{"formula": "Be–W pair (neutral atoms, isolated)", "case": "lowest electronic state found, classical scattering, repulsive part of the potential, vs. center-of-mass energy", "xc": "scalar-relativistic Hartree-Fock", "remark": "not checked against measurements", "MTCS at 100 eV [Å²]": 2.41, "MTCS at 300 eV [Å²]": 1.34, "MTCS at 1000 eV [Å²]": 0.623, "MTCS at 3000 eV [Å²]": 0.274}
{"formula": "amorphous phase of In-Ga-Zn-O with 4:2:3 cation stoichiometry", "case": "12 non-hydroxyl O atoms (those within 4 Å of the defect) at interstitial H (charge +1; as a hydroxyl; nearest metals Zn at 2.4 Å, In at 2.4 Å, In at 2.7 Å, In at 2.8 Å and In at 3.0 Å)", "xc": "r2SCAN", "remark": "not checked against measurements; a learned potential made the glass; without the cell's charged background, about 0.2 eV higher per unit of positive charge", "mean initial-state ΔE_B(O 1s) relative to the same atoms with no defect [eV]": 0.15}
{"formula": "aqueous-phase rupture of the Si–O linkage in Si(OH)F2-OSi(OH)3, a cluster mimicking SiO2, by HF2⁻ in the presence of NH4⁺", "case": "associative reaction path, 1 M etchant as a preformed complex, 3 added explicit waters", "xc": "PBE0-D3(BJ)/SMD//B3LYP-D4", "remark": "this method missed its lab check", "G_rel of the reactant complex (RC) at 25 °C, with the infinitely separated reactants set to zero [kJ mol⁻¹]": -4.7, "ΔG of TS1 for Si-F bond formation at 25 °C with respect to the separate reactants [kJ mol⁻¹]": 18.4, "Gibbs energy change from the separated reactants to the first intermediate (adduct) at 25 °C [kJ mol⁻¹]": -5.6, "ΔG(TS2, Si–F formation + H transfer) vs. separated reactants at 25 °C [kJ mol⁻¹]": 35.0, "free energy of intermediate 2 (an adduct) with respect to the isolated reactants at 25 °C [kJ mol⁻¹]": 19.2, "relative free energy ΔG of the adduct INT3 at 25 °C with the separated reactants as reference [kJ mol⁻¹]": 7.4}
{"formula": "amorphous In-Ga-Zn oxide (In:Ga:Zn = 3:2:1)", "case": "In atom (bonded to 6 O and 1 H; to 6 O without the defect; 2.27 Å from the defect) at an O vacancy holding one H (charge +1; as H on metal; the missing O was bonded to 2 In and 2 Ga; nearest metals In at 2.0 Å, Ga at 2.3 Å, In at 2.3 Å, Ga at 2.4 Å and In at 2.9 Å)", "xc": "HSE06 on r2SCAN geometries", "remark": "such values missed their lab check, which had only other elements; a learned potential made the glass", "¹¹⁵In NQCC (C_Q) [MHz]": 173}
{"formula": "parallel-stacked bilayer ZrSe2 (AbC AbC)", "case": "stacking written from the bottom layer up, anion sites capitalized", "xc": "LDA", "remark": "not checked against measurements; rough, as the gap is nearly or fully closed", "valence-band maximum (VBM) vs. vacuum above the slab [eV]": -5.629, "E_C − E_vac,top [eV]": -5.489}
{"formula": "In-site Cu complexed with added H near the boundary between amorphous Al2O3 and the (001) face of bixbyite In2O3", "case": "site in bixbyite In2O3, depth 3.7 Å, origin at interface 1", "xc": "r2SCAN", "remark": "one site in one model; one charge is only metastable; the same calculation in HSE06 missed its lab check", "position of the 0/-1 defect level above the bixbyite In2O3 valence band maximum [eV]": 2.62}
{"formula": "C DB with three Si nearest neighbours near the interface of SiO2/4H-SiC, polar faces", "case": "0.8 Å into the 4H-SiC from interface 2, the C face, (000-1), of 4H-SiC against SiO2, total charge 0, reaction: C-H + HF → C-F + H2", "xc": "r2SCAN", "remark": "one path at one site in one model; not checked against measurements", "initial-state energy relative to the isolated neutral passivated site and gas-phase HF [eV]": -0.24, "transition state (TS) energy with the non-interacting neutral passivated defect and HF gas molecule as the reference [eV]": 5.00, "energy of the final configuration relative to an isolated uncharged passivated centre and one HF molecule in vacuum [eV]": 1.98, "reaction energy from isolated reactants to isolated products [eV]": 1.90}
{"formula": "the reaction CH2CH* → C2H2* + H* on Ru(10-15)", "xc": "harmonic transition-state theory on r2SCAN+rVV10//rev-vdW-DF2", "remark": "the same calculation in rev-vdW-DF2 missed its lab check on barriers", "log10(k_f/s⁻¹) at 200 °C": 9.5, "log10(k_f/s⁻¹) at 300 °C": 10.2, "log10(k_f/s⁻¹) at 400 °C": 10.6, "common logarithm of the rate constant of the back reaction in s⁻¹ per site, at 300 °C and unit coverages": 3.4}
{"formula": "Ag adatom defect in free-standing monolayer h-BN", "xc": "rev-vdW-DF2", "remark": "not checked against measurements", "binding energy of the free neutral atom to the sheet (positive if bound) [eV]": 0.19}
{"formula": "Si vacancy on Si-terminated fluorite CoSi2(111)", "case": "ideal surface with the energetically preferred termination", "xc": "RPBE", "remark": "the same calculation in r2SCAN missed its lab check on pure metals' adatoms; this ideal face wouldn't be stable in equilibrium", "migration energy E_m [eV]": 0.94, "diffusion activation energy including the defect formation energy, for the stoichiometric crystal at 300 °C [eV]": 2.05}
{"formula": "HCl on AlN(0001) with 75% of top Al sites capped by OH and 25% by H2O", "case": "molecular adsorbate, areal density 1.00 nm⁻²", "xc": "RPBE-D3//r2SCAN+rVV10", "remark": "not checked against measurements; the slab has an unscreened polarization field; the surface is metastable, as it has a lower form; at best metastable, as a reacted form is lower in r2SCAN+rVV10", "adsorption energy, negative when adsorption is favourable [eV]": -0.19}
{"formula": "gaseous InH(NHMe)", "case": "name: hydrido(methylamido)indium", "xc": "ωB97M-V//ωB97X-D3(BJ)", "remark": "not checked against measurements", "adiabatic electron affinity EA_ad [eV]": 1.57}
{"formula": "gaseous Hf(MeCp)(NMe2)", "case": "name: (dimethylamido)(methylcyclopentadienyl)hafnium", "xc": "B2GP-PLYP-D3(BJ)//ωB97X-D3(BJ)", "remark": "not checked against measurements; a ground state's spin is unsure; spin-contaminated", "vertical EA [eV]": 0.24, "adiabatic electron affinity EA_ad [eV]": 0.33}
{"formula": "the gas-phase reaction CH3C(O)OH + SiCl(OSiH3)3 → HCl + Si(OSiH3)3(OC(O)(CH3))", "case": "second reactant: a molecular model of a chloride; surface modeled: silica", "xc": "ωB97X-D3(BJ)", "distance between the newly bonded H and Cl atoms in the first product [Å]": 1.28, "MBO(H–Cl) for the new bond in the first product": 0.99, "length of the new silicon–oxygen bond in the second reaction product [Å]": 1.68, "Mayer bond order between the newly bonded Si and O atoms in the second product": 1.11, "net charge on the second product's reaction-site silicon from Hirshfeld population analysis [e]": 0.62}
{"formula": "an O vacancy with added 2 H near the interface of amorphous Al2O3 on amorphous InGaZn4O7", "case": "0.4 Å into the amorphous Al2O3 from interface 2", "xc": "HSE06", "remark": "one site in one model; not checked against measurements", "energy released on binding 2 free H atoms at constant charge +1 [eV]": 3.93}
{"formula": "rock-salt-structured MgO with Mg-site Be substitution (12 in 16 f.u.)", "case": "zero-stress geometry in I4132, lowest-energy atomic arrangement found, axes chosen so that a_pc ≤ b_pc ≤ c_pc", "xc": "PBEsol on r2SCAN+rVV10 geometries", "remark": "not checked against measurements; the rock-salt cell is probably only metastable; the structure is a saddle, not a minimum", "a-axis Born effective charge averaged over the Be atoms [e]": 2.21, "mean beryllium dynamical effective charge along the b axis [e]": 2.21, "Born effective charge along c averaged over all Be ions [e]": 2.21, "a-axis Born effective charge averaged over the Mg atoms [e]": 1.97, "mean magnesium dynamical effective charge along the b axis [e]": 1.97, "Born effective charge along c averaged over all Mg ions [e]": 1.97}
{"formula": "planar layered-hexagonal ZnO, constrained flat", "case": "film constrained in plane to the (0001) net of the wurtzite phase, equibiaxial strain +3%", "xc": "r2SCAN+rVV10", "remark": "the same calculation in HSE06 missed its lab check", "calculated energy band gap [eV]": 1.47}
{"formula": "4H-SiC", "sg": "P63mc", "case": "Cl on C's site next to Si on C's site, 4H polytype, charge +3, C1 symmetry", "xc": "r2SCAN", "mean Si–Si distance (defect Si to 4 neighbours) [Å]": 2.141, "net μ_spin [μB]": 0}
{"formula": "silanol-terminated SiO2 (α-cristobalite, (101) face) with 4.9 single ≡Si–OH sites per nm²", "case": "Ga atom (in C6H19GaHfN3O2; bonded to 2 O, and to 2 O of the surface) of the adsorbed product of the step Ga-O-H* + Hf(NMe2)4 → Ga-O-Hf(NMe2)3* + HNMe2 (earlier: GaMe3 binds at O-H and loses Me as CH4, then H2O replaces the grafted group's Me with OH, releasing CH4 (twice)), areal coverage of 0.61 per square nanometer", "xc": "PBEsol ΔSCF on r2SCAN+rVV10 geometries", "remark": "not checked against measurements; the product may have lower forms", "ΔBE(Ga 2p3/2) relative to Ga bonded to 3 C in GaMe3(g) [eV]": 0.46}
{"formula": "amorphous InGaZnO4 of low density (4.75 g/cm³)", "case": "O atom (neighbours Zn at 1.97 Å (which has 3 O), Zn at 2.11 Å (3 O), In at 2.15 Å (5 O), In at 2.16 Å (5 O); 2.72 Å from the defect) at an O vacancy holding one H (charge +1; as H on metal; the missing O was bonded to 1 In and 3 Zn; nearest metals Zn at 1.9 Å, In at 1.9 Å, Zn at 2.0 Å, Zn at 3.1 Å and Zn at 3.2 Å)", "xc": "HSE06 on r2SCAN geometries", "remark": "such values missed their lab check; a learned potential made the glass", "C_Q (e²qQ/h) of ¹⁷O [MHz]": 2.63, "EFG asymmetry parameter η": 0.58}
{"formula": "amorphous HfO2 with 6.7 OH per nm²", "case": "reaction O-H* + Ru(tmm)(CO)3 → O-Ru(CO)3(tmm·H)* (Ru(tmm)(CO)3 = tricarbonyl(trimethylenemethane)ruthenium) at a full inhibitor layer of aniline (bound by aniline + OH* → C6H6N* + H2O; 4.2 per nm²), less one molecule per cell,, 1.19 nm² cell, gas at 10 Pa", "xc": "transition-state theory on ωB97M-V//r2SCAN+rVV10", "remark": "not checked against measurements; one patch of a glass that a learned potential made; the product can fall back, so it assumes a further step that takes 1 s; with estimated vibrations", "log10(net TOF / s⁻¹) at 150 °C, without competing reactions": -31.2, "log10(net TOF / s⁻¹) at 250 °C, without competing reactions": -25.6, "log10(net TOF / s⁻¹) at 350 °C, without competing reactions": -22.4}
{"formula": "α-silicon nitride", "case": "Fe(Si), Wyckoff position 6c, coordinated by 4 N at an average distance of 1.74 Å, most favourable growth conditions, Δμ_Fe = 0 eV and Δμ_Si = -1.6 eV relative to the elemental phases", "xc": "r2SCAN with HSE06 band edges", "remark": "not checked against measurements", "formation energy (charge +1, Fermi level at VBM) [eV]": 2.49, "formation energy (charge 0, Fermi level at VBM) [eV]": 3.21, "formation energy (charge -1, Fermi level at VBM) [eV]": 4.89, "formation energy (charge -2, Fermi level at VBM) [eV]": 9.23, "formation energy for E_F in the middle of the band gap [eV]": 1.83}
{"formula": "one copper atom on an unsupported 1T-ZrS2 monolayer with two sulfur vacancies, one on each side, at the closest possible distance", "xc": "HSE06+rVV10 on r2SCAN+rVV10 geometries", "remark": "the same calculation in r2SCAN+rVV10 missed its lab check; the empty opening is metastable", "maximum binding energy over all sites, relative to the free atom (positive = bound) [eV]": 3.26, "transition-state energy for penetration relative to the free atom [eV]": -2.27, "energy of the lowest-energy site referenced to the adatom on the pristine sheet [eV]": -0.56, "energy at the top of the pass-through path measured from the adatom state on the pristine monolayer [eV]": 0.43}
{"formula": "zirconium diboride (ZrB2)", "sg": "P6/mmm", "case": "vacancy-mediated Al diffusion, substituting for Zr, as a complex with a vacant Zr site", "xc": "r2SCAN", "remark": "this method missed its lab check; may not be converged with the cell's size", "activation energy for diffusion with a frozen-in vacancy concentration [eV]": 4.85}